Simulation summary

Crystal  Symmetry  Case  measured  Theory  Remark  Result
B2 CsI  -  (110) plane strained biaxially by -3.6%, remaining dimensions unchanged  unstrained CsI (Pm-3m): electronic permittivity 3.09 (298 K), refractive index 1.7 (at 2500 nm)  PBE  -  lowest optical phonon at the zone centre (negative if imaginary) 51.95 cm⁻¹; mean electronic relative permittivity 3.361; long-wavelength refractive index (mean over directions) 1.833
rhombohedral Sb  R-3m  -  -  PET-OMat-S (machine-learned potential)  -  lowest optical phonon at the zone centre (negative if imaginary) 114.9 cm⁻¹
As1 Ga2 P1  P3m1  -  -  GFN1-xTB (tight binding)  -  lowest optical phonon at the zone centre (negative if imaginary) 59.11 cm⁻¹
LiBiO3 (lithium bismuth oxide)  R-3  -  -  SevenNet-0 (machine-learned potential)  -  lowest optical phonon at the zone centre (negative if imaginary) 84.00 cm⁻¹
Ag6InSi  P4/mmm  -  -  PET-OMAD-S (machine-learned potential)  -  lowest optical phonon at the zone centre (negative if imaginary) 66.80 cm⁻¹
MgCuO2  P-6m2  -  -  SevenNet-0 (machine-learned potential)  -  lowest optical phonon at the zone centre (negative if imaginary) 179.8 cm⁻¹
CsBiMo2O8  P-3m1  -  -  PET-OMat-S (machine-learned potential)  -  lowest optical phonon at the zone centre (negative if imaginary) 31.22 cm⁻¹
MgZnO2 (magnesium zinc oxide)  P4/mmm  (001) plane strained biaxially by +3%, remaining dimensions unchanged  -  vdW-DF-cx  -  lowest optical phonon at the zone centre (negative if imaginary) 135.5 cm⁻¹
In2GaAl2P5  Cm  -  -  GFN1-xTB (tight binding)  -  lowest optical phonon at the zone centre (negative if imaginary) 56.26 cm⁻¹
CaGa6  Pm-3m  -  -  MACE-MPA-0 (machine-learned potential)  -  lowest optical phonon at the zone centre (negative if imaginary) -39.08 cm⁻¹
S1 Se1 Sn1  P2/m  +1% axial strain in the [001] direction  -  PBE+D3(BJ)  doubtful: the pseudopotential, basis or grid may have caused an error  lowest optical phonon at the zone centre (negative if imaginary) 61.40 cm⁻¹
As1 Ga3 P2  P3m1  -  -  PBEsol+D3(BJ)-ATM  -  lowest optical phonon at the zone centre (negative if imaginary) 59.82 cm⁻¹